Calculated properties

Compound  Case  Functional  Remark  Result
amorphous SiO2 with 4.1 OH per nm²  reaction [CHO2]* + MoO2Cl2 → Cl* + [CHO2]MoO2Cl at a full inhibitor layer of HCOOH (bound by HCOOH + OH* → CHO2* + H2O; 4.1 per nm²), less one molecule per cell,, 1.45 nm² cell, gas at 10 Pa  transition-state theory on rev-vdW-DF2//r2SCAN+rVV10  not checked against measurements; one patch of a glass that a learned potential made; the slab has a lower form; with estimated vibrations  log10 of the surface reaction rate constant relative to the adsorbed state, k in s⁻¹, T = 400 °C 0.3
gas-phase EI fragmentation pathway VBr3 + e⁻ → VBr2 + Br⁺ + 2e⁻  -  B2GP-PLYP-D3(BJ)//ωB97X-D3(BJ)  not checked against measurements; an electronic state is unsure  minimum energy thermochemically required for the reaction at 0 K 14.45 eV
RhO(MeCp) adsorbed on Rh(111)  -  optB88-vdW//rev-vdW-DF2  the same calculation in rev-vdW-DF2 missed its lab check  energy of formation from Rh(s), CH4(g), H2O(g) and H2(g) 5.78 eV
gas-phase dissociative electron attachment e⁻ + GaMe2(NH2) → GaMe(NH2)⁻ + CH3  -  B2GP-PLYP-D3(BJ)//ωB97X-D3(BJ)  not checked against measurements  minimum energy thermochemically required for the reaction at 0 K 2.12 eV
AlMe3 adsorbed on fluorinated bixbyite Y2O3(111), with 3.1 bridging F per nm²  coverage 0.52 per nm², intact  rev-vdW-DF2//r2SCAN+rVV10  not checked against measurements  adsorption energy relative to ½ Al2Me6 -1.72 eV
the reaction CH3CCH* → CH3CC* + H* on Ru(0001)  -  RPBE//rev-vdW-DF2  not checked against measurements  reaction energy relative to isolated adsorbed species, without coadsorbate interactions -0.08 eV
near-interface Ga dangling bond with three As back-bonds at HfO2/GaAs(110)  1.0 Å into the GaAs from interface 2, the lower (110) face of GaAs against HfO2, total charge 0, reaction: Ga• + HF → Ga-F + H  r2SCAN meta-GGA  one path at one site in one model; the released atom ends up bonded, not free; not checked against measurements  ΔEIS vs. DB⁰ + HF(g) 0.08 eV; EFS − E(DB⁰) − E(HF, gas) -0.87 eV; total-energy change from separated reactants to separated products 0.44 eV
Cu(111) with adsorbed CH2CO  -  rev-vdW-DF2  this method missed its lab check on binding energies  harmonic Gibbs free energy of adsorption at 10 Pa and 200 °C 0.75 eV; harmonic Gibbs free energy of adsorption at 10 Pa and 300 °C 0.97 eV; harmonic Gibbs free energy of adsorption at 10 Pa and 400 °C 1.19 eV
gas-phase dissociation ZrCl3(SMe)⁻ → ZrCl2(SMe)⁻ (rearranged) + Cl  -  ωB97M-V//ωB97X-D3(BJ)  not checked against measurements; a ground state's spin is unsure  energy of dissociation at 0 K 5.23 eV
aqueous conversion of [HfF3(OH)(H2O)2] (octahedral, singlet) to [HfF3(OH)(H2O)4] (dodecahedral, singlet)  balanced by liquid water  r2SCAN-D4/SMD//B3LYP-D4 with no outer waters  not checked against measurements  standard free energy change ΔG° at 25 °C 32.4 kJ mol⁻¹
gaseous AsEt3  -  PBE0-D3(BJ)  -  central-atom-to-ligand As-C distance 1.973 Å; IAO charge on the central As 0.51 e; net Bader charge on the As center 0.85 e
amorphous In-Ga-Zn oxide (In:Ga:Zn = 2:1:2)  Ga atom (bonded to 4 O; 3.80 Å from the defect) at an O vacancy (charge 0; the missing O was bonded to 2 In, 1 Ga and 1 Zn; nearest metals Zn at 1.5 Å, In at 1.9 Å, Ga at 2.5 Å, In at 2.6 Å and Zn at 3.1 Å)  r2SCAN meta-GGA  not checked against measurements; a learned potential made the glass; with the core hole its sign may differ  Ga 1s binding energy shift in the initial-state approximation, relative to the Ga mean in the pristine film -0.12 eV; initial-state Ga 1s core-level shift (CLS) from the same atom's binding energy in the pristine structure -0.10 eV
monoclinic (P21/c) ZrO2  clamped to the polar phase's (111) plane at +2% biaxial strain, in its own lowest orientation  HSE06 on r2SCAN+rVV10 geometries  not checked against measurements  ΔE relative to the polar Pca2_1 film -16.4 meV per formula unit
O-vacancy defect in an a-In-Ga-O film composition of In:Ga = 2:1 (atomic)  mean over sites  DD-PBE0 + transition-state theory with r2SCAN prefactors  a learned potential made the glass; not checked against measurements  log₁₀ Γv (Γv in s⁻¹), minimum-barrier vacancy hop, charge +2, T = 100 °C 5.5; log₁₀ Γv (Γv in s⁻¹), minimum-barrier vacancy hop, charge +2, T = 250 °C 7.6; log₁₀ Γv (Γv in s⁻¹), minimum-barrier vacancy hop, charge +2, T = 400 °C 8.7
amorphous phase of In-Ga-Zn-O with 2:1:1 cation stoichiometry  In atom (neighbours O at 2.05, 2.07, 2.19, 2.19 and 2.35 Å; nearest metal In at 3.21 Å; 2.08 Å from the defect) at an O vacancy (charge +2; the missing O was bonded to 1 In and 2 Ga; nearest metals In at 2.1 Å, Ga at 2.6 Å, Ga at 2.7 Å, Zn at 3.2 Å and In at 3.3 Å)  r2SCAN meta-GGA  not checked against measurements; a learned potential made the glass; without the cell's charged background, about 0.2 eV higher per unit of positive charge; with the core hole its sign may differ  In 1s binding energy shift in the initial-state approximation, relative to the In mean in the pristine film 0.84 eV; initial-state In 1s core-level shift (CLS) from the same atom's binding energy in the pristine structure 0.78 eV
polar orthorhombic (Pca21) Hf0.5Zr0.5O2 with La on 6.25% of the cation sites and compensating vacancies on 1.56% of the O sites  (111) film at -2% biaxial strain, one quasi-random Hf15Zr15La2O63 cell, uniform polarization reversal through the tetragonal structure  DFT (PBEsol)  the same calculation in r2SCAN+rVV10 missed its lab check; real films switch at far lower fields  forward intrinsic coercive field (maximum-slope estimate from the switching path) 7.1 MV/cm; intrinsic coercive field for backward switching, from the steepest slope of the energy path 3.7 MV/cm
amorphous HfO2 with 6.7 OH per nm²  reaction C4H10O3P* + H2O → BuPO3H2 + OH* at a full inhibitor layer of butylphosphonic acid (bound by BuPO3H2 + OH* → PC4H10O3* + H2O; 3.3 per nm²), 1.19 nm² cell, gas at 10 Pa  transition-state theory on optB88-vdW//r2SCAN+rVV10  r2SCAN+rVV10 missed its lab check on layers' densities and losses; one patch of a glass that a learned potential made  Arrhenius activation energy for product desorption into the gas phase at 250 °C 2.28 eV; log10 of the first-order rate constant for desorption of the gaseous product in s⁻¹ at 250 °C -0.7
SiO2 on Si0.75Ge0.25(001) strained to Si  Si dangling bond (backed by two Si and one Ge, a centre of the Pb family) near the interface, 0.9 Å into the Si0.75Ge0.25 from interface 1, total charge 0, reaction: Si• + H2O → Si-OH + H  RPBE + transition-state theory with a kT/h prefactor  one path at one site in one model; the released atom ends up bonded, not free; not checked against measurements  log10 kf (kf in s⁻¹, ZPE-corrected) at 125 °C 3.2; log10 kf (kf in s⁻¹, ZPE-corrected) at 400 °C 7.4
the aqueous cleavage of the Si-O bond of Si(CH3)(OH)2-OSiH3 (a cluster model of a low-k organosilicate) by water (helped by H2PO4⁻)  3 further explicit waters, etchant at 1 mol/L, associative path  ωB97M-V/C-PCM//B3LYP-D4  this method missed its lab check  Gibbs free energy barrier at 25 °C (largest rise from the reactants or any preceding minimum) 76.9 kJ mol⁻¹; log10 of the pseudo-first-order Eyring rate constant per bond in s⁻¹ at 25 °C and 1 mol/L etchant -0.7
reaction Al(iPr-amd)I2* → Al(iPr-amd)I* + I* on Al/Co-terminated CoAl(110)  iPr-amd: N,N'-diisopropylacetamidinate  harmonic transition-state theory on r2SCAN+rVV10//rev-vdW-DF2  the same calculation in rev-vdW-DF2 missed its lab check on barriers; a bond is so stretched that an adsorbate may be little more than its pieces; the program warned about an electronic state; the slab's lower magnetic state isn't used  log10(k_rev/s⁻¹) at 300 °C, per site at unit coverages 6.2
aqueous reaction of water with the SiO2 model cluster Si(OH)3-OSiH3 that breaks the Si–O bond  6 further explicit waters, in pure water, associative path  r2SCAN-D4/SMD//B3LYP-D4  this method missed its lab check  Gibbs free energy of the reactant complex relative to the separated reactants at 25 °C 0.7 kJ mol⁻¹; G(first intermediate, adduct) − G(separated reactants) at 25 °C 61.6 kJ mol⁻¹; ΔG of the second intermediate vs. separated reactants (adduct, 25 °C) 66.3 kJ mol⁻¹; relative Gibbs energy of the post-reaction complex (25 °C, separated reactants as zero) 14.8 kJ mol⁻¹
interstitial H near the interface of Al2O3 on As-terminated In0.5Ga0.5As(001)  1.2 Å into the In0.5Ga0.5As from interface 2, the lower As-terminated (001) face of In0.5Ga0.5As against Al2O3, bonded to 1 As at charge +1, bonded to 1 As at charge -1  TASK  one site in one model; includes a wider rearrangement of the stack; the same calculation in HSE06 missed its lab check  Hubbard U of the defect level, U_eff, with q = 0 as the middle charge state -0.73 eV
amorphous indium zinc oxide with an atomic In:Zn ratio of 1:2  Zn atom (neighbours O at 2.00, 2.05, 2.10, 2.19 and 2.24 Å; nearest metal Zn at 2.93 Å), defect-free, quenched sample 2  LAK ΔSCF on r2SCAN geometries  not checked against measurements; a learned potential made the glass  EB(Zn 2p) − ⟨EB(Zn 2p, defect-free film)⟩ -0.10 eV
layered hexagonal (held flat) Al0.75Sc0.25N with Zn on 4.17% of the cation sites and O on 4.17% of the anion sites  stress-free, one quasi-random Al34Sc12Zn2N46O2 cell  r2SCAN+rVV10  not checked against measurements  total energy difference with respect to the wurtzite phase 130.2 meV per formula unit